First-principles data

- Sr3In2P4 [C2/c, No. 15]: r²SCAN+rVV10 average Bader volume of Sr 20.1 Å³, average Bader volume of In 20.7 Å³, average Bader volume of P 35.1 Å³
- Zr2Co2Au [P4/mbm, No. 127]: r2SCAN meta-GGA d ln μ/d ln V of the magnetic moment μ 1.73, bulk modulus 146 GPa
- LuZn3 [Pnma, No. 62]: r2SCAN meta-GGA ρ × λ (worst axis) 24.9 ×10⁻¹⁶ Ω m²
- RuVCl6 [P31m]: r²SCAN+U+rVV10 opposite-spin valence band edge below the VBM 0.56 eV, onset of opposite-spin states above the bottom of the conduction band 1.50 eV